LAK run on F6 Mn2 Pb1 (space group #162), AFM, alternating (0001) planes finished: largest spin moment on one atom = 4.602 μB
AM05 run on Mn1 Se4 Ti2 (space group #12), 120° spiral magnetic order finished: largest spin moment on one atom = 3.562 μB, energy relative to the parallel start = 27.15 meV per Mn atom
HSE06+SOC run on Cl6 Mn1 Rb2 (space group #225), ++−− spin pattern finished: largest spin moment on one atom = 3.259 μB, largest orbital moment on one atom, in size = 0.003 μB
r2SCAN run on La2FeCoO6 (space group R-3), -2.25% uniaxial strain along [0001], other dimensions held finished: largest spin moment on one atom = 3.921 μB, energy relative to the unstrained cell = 6.342 meV/atom, uniaxial stress, positive in tension = -7.603 GPa